Calculated properties

Q: What does HSE06 hybrid DFT give for a C interstitial in diamond (C) (charge -1, spin 1/2, about C2v symmetry, nucleus: C with 3 C at 1.30 to 1.41 Å, part of the defect and with the most spin)?
A: The principal ¹³C hyperfine coupling constant of smallest magnitude is 4.48 MHz, the intermediate-magnitude principal value of the ¹³C hyperfine tensor is 6.02 MHz, the principal ¹³C hyperfine coupling constant of largest magnitude is 239 MHz and the core-polarization correction to the ¹³C Fermi-contact hyperfine coupling is -92.3 MHz.

Task: estimate the HSE06 hybrid DFT result for In replacing Si in 4H-SiC (4H polytype, charge 0, spin 1/2, on the hexagonal site of Si, about C1 symmetry, nucleus: C with 4 Si at 1.89 to 1.90 Å, 2.89 Å from the atom with the most spin).
Answer: principal ¹³C hyperfine coupling constant of smallest magnitude -0.32 MHz, intermediate-magnitude principal value of the ¹³C hyperfine tensor -0.45 MHz, principal ¹³C hyperfine coupling constant of largest magnitude 34.0 MHz and core-polarization correction to the ¹³C Fermi-contact hyperfine coupling -13.1 MHz